Computed values

| compound | space group | system | experiment | theory | remark | result |
|---|---|---|---|---|---|---|
| Zr2Si (dizirconium silicide) | I4/mcm | - | - | r2SCAN meta-GGA | - | product of λ and the phonons' mean square energy in r2SCAN, with any correction for spin-orbit coupling 126 meV²; logarithmic mean energy of the phonons that couple in r2SCAN, with any correction for spin-orbit coupling 21.6 meV |
| Mg4Nb2O9 | P-3c1 | - | - | r2SCAN meta-GGA | - | lattice thermal conductivity along a at 300 K by the Boltzmann equation in r2SCAN 7.41 W/(m K); lattice thermal conductivity along b at 300 K by the Boltzmann equation in r2SCAN 7.41 W/(m K); lattice thermal conductivity along c at 300 K by the Boltzmann equation in r2SCAN 7.77 W/(m K); free path beyond which half of the heat is carried at 300 K by the Boltzmann equation in r2SCAN 48.5 nm; mean lattice thermal conductivity with one isotope of each element at 300 K by the Boltzmann equation in r2SCAN 7.60 W/(m K); share of the heat-carrying phonons' scattering that is by four-phonon collisions at 300 K by the Boltzmann equation in r2SCAN 5.7 % |
| Na2ZnSiO4 (sodium zinc orthosilicate) | Pc | - | - | r2SCAN meta-GGA | without LO-TO splitting | top optical phonon 959 cm-1 |
| TiV2Cr | Immm | (015) surface | - | r2SCAN meta-GGA | - | work function 3.8 eV |
| Al9Ir3Ca2 (100) | Cmcm | - | - | r2SCAN meta-GGA | - | work function 3.8 eV |
| CsPbF3 (cesium lead fluoride) | R3c | - | - | r2SCAN meta-GGA | - | net moment 0.0 μB/atom |
| SnO2 | P3121 | - | SnO2 (cassiterite, P42/mnm): density = 7 g/cm³ (synthetic); SnO2 (tetragonal, P42/mnm): band gap = 3.6 eV | HSE06 hybrid DFT | - | calculated least direct gap 3.75 eV; density 4.53 g/cm³; energy above competing phases 355 meV/atom |
| tetragonal perovskite strontium stannate | - | - | - | r²SCANh | without LO-TO splitting | top optical phonon 793 cm-1 |
| Sn3Sb4 | R-3m | spin-orbit: if heavy | - | Eliashberg theory (on r²SCAN's linear response, with PBEsol's spin-orbit correction) | - | superconducting temperature by isotropic Eliashberg theory 1.5 K; superconducting temperature by anisotropic Eliashberg theory in r2SCAN, with any correction for spin-orbit coupling 1.4 K; electron-phonon coupling λ 0.61; logarithmic mean energy of the phonons that couple in r2SCAN, with any correction for spin-orbit coupling 8.3 meV; Sommerfeld coefficient γ in r2SCAN, with any correction for spin-orbit coupling 7.94 mJ/(mol K²); London penetration depth without defects in r2SCAN, with any correction for spin-orbit coupling 65 nm |
| AlPtAc | P213 | - | - | r2SCAN meta-GGA | - | energy of formation -1.1 eV/atom |
| Al3Mn | P63/mmc | - | - | Meep, on r²SCAN+rVV10 | - | wire-grid extinction ratio at 365 nm 34.6 dB; wire-grid transmittance at 365 nm 68 % |
| ordered Mg0.5Zn0.5S | Pna21 | temperature: 300 | - | DFT (PBEsol) | - | lattice thermal conductivity along c at 300 K by the Boltzmann equation in PBEsol 12.09 W/(m K) |
| ZnCu5P | P4/mmm | - | - | r2SCAN meta-GGA | - | spin polarisation of the current, negative for the minority spin 0.00 %; lowest plasma frequency of any direction 6.50 eV; highest plasma frequency of any direction 6.72 eV; resistivity times mean free path 9.5 10⁻¹⁶ Ω m²; resistivity times mean free path, along the best axis 9.4 10⁻¹⁶ Ω m²; resistivity times mean free path, along the worst axis 9.5 10⁻¹⁶ Ω m² |
| SnHfO4 | Cmmm | - | - | Boltzmann equation in r²SCAN | - | share of the lattice thermal conductivity that is tunnelling between modes at 300 K by the Boltzmann equation in r2SCAN 0.95 %; ratio of the lattice thermal conductivity in r2SCAN at 300 K in the best direction to that in the worst 1.84; lattice thermal conductivity in r2SCAN at 300 K in the worst direction 25.27 W/(m K); mean width of the phonons, as a share of their frequency, in r2SCAN at 300 K 1.0 %; mean lattice thermal conductivity at 300 K by the Boltzmann equation in r2SCAN 32.90 W/(m K) |
| ordered AlAs0.5P0.5 | R3m | - | - | r2SCAN meta-GGA | - | net moment 0.0 μB/atom |
| TiV2O4 | Fd-3m | - | - | r²SCAN+U, with HSE06's ε∞ | - | highest vibration at Γ, with the longitudinal shift 760 cm⁻¹ |